Calculated properties

With HSE, we obtain for rhombohedral LaBiFe₂O₆ (space group R3, rhombohedral) (-1.6% biaxial strain in the (0001) plane) a largest atomic spin magnetic moment of 4.027 μ_B.

Calculations on hexagonal GdAl₃C₃ (space group P6₃/mmc, hexagonal) with PBE+U yield a largest atomic spin magnetic moment of 6.880 μ_B.

When unstrained CrCl3 (vacancy-ordered CdCl2 type) is measured, the ordered moment is 3 μB (for Cr). Calculations on rhombohedral CrCl₃ (space group R-3, rhombohedral) (on the lattice of CrBr3) with rVV10 yield a largest atomic spin magnetic moment of 2.701 μ_B.

Calculations on cubic K₂ReBr₆ (+1% biaxial strain in the (111) plane) with HSE06@PBE (remark: not the ground state) yield a largest atomic spin magnetic moment of 2.211 μ_B.